Calculated properties

hexagonal TaNi5 (P-62m) (under uniaxial strain of -1.5% in the [0001] direction) was studied in HSE06, where its lowest Γ-point phonon frequency excluding acoustic modes (imaginary reported as negative) equals 136.1 cm-1.
cubic Be4IrAl (F-43m) was studied in PBEsol, where its lowest Γ-point phonon frequency excluding acoustic modes (imaginary reported as negative) equals 255.3 cm-1, its directionally averaged lattice thermal conductivity κL at 300 K equals 26.44 W/m-K and its lattice thermal conductivity (κxx + κyy + κzz)/3 at 300 K with one isotope per element equals 26.54 W/m-K.
Within PBEsol, tetragonal zircon BiVO4 ([100] axis strained by +1.6%, remaining dimensions unchanged) is found to have a lowest Γ-point phonon frequency excluding acoustic modes (imaginary reported as negative) of 65.44 cm-1.
tetragonal Fe4PdPt3 (I4/mmm) was studied in r²SCAN, where its lowest Γ-point phonon frequency excluding acoustic modes (imaginary reported as negative) equals 73.16 cm-1.
tetragonal BeGa2SiN4 (I-42m) was studied in PBEsol, where its lowest Γ-point phonon frequency excluding acoustic modes (imaginary reported as negative) equals 217.7 cm-1, its average high-frequency dielectric constant equals 5.170, its directionally averaged lattice thermal conductivity κL at 300 K equals 87.39 W/m-K, its κph(300 K) perpendicular to the c axis equals 89.39 W/m-K, its lattice thermal conductivity (κxx + κyy + κzz)/3 at 300 K with one isotope per element equals 95.57 W/m-K and its directionally averaged long-wavelength refractive index equals 2.274.
FrPtH (Cmcm) was studied in BEEF-vdW, where its lowest Γ-point phonon frequency excluding acoustic modes (imaginary reported as negative) equals 21.80 cm-1.
Within PET-OMat-S (machine-learned potential), TlMgAlCl6 (P312) is found to have a lowest Γ-point phonon frequency excluding acoustic modes (imaginary reported as negative) of 37.08 cm-1.
orthorhombic CoCuAl2 (Imm2) was studied in r²SCAN, where its lowest Γ-point phonon frequency excluding acoustic modes (imaginary reported as negative) equals 153.9 cm-1.
Within r²SCAN+D3(BJ)-ATM, InAl3PAs3 (Pmm2) (-3% uniaxial strain along [010], other dimensions held) is found to have a lowest Γ-point phonon frequency excluding acoustic modes (imaginary reported as negative) of 57.76 cm-1, an average high-frequency dielectric constant of 8.548 and a directionally averaged long-wavelength refractive index of 2.924.
SiGe (I212121) was studied in r²SCAN, where its lowest Γ-point phonon frequency excluding acoustic modes (imaginary reported as negative) equals 107.6 cm-1, its directionally averaged lattice thermal conductivity κL at 300 K equals 39.62 W/m-K and its lattice thermal conductivity (κxx + κyy + κzz)/3 at 300 K with one isotope per element equals 44.83 W/m-K.
rhombohedral MgCd2ZnTe4 (R3m) was studied in r²SCAN, where its lowest Γ-point phonon frequency excluding acoustic modes (imaginary reported as negative) equals 25.38 cm-1, its average high-frequency dielectric constant equals 6.880 and its directionally averaged long-wavelength refractive index equals 2.623.
tetragonal TaNi6Sn (P4/mmm) (-1% biaxial strain parallel to (110)) was studied in r²SCAN, where its lowest Γ-point phonon frequency excluding acoustic modes (imaginary reported as negative) equals 120.4 cm-1.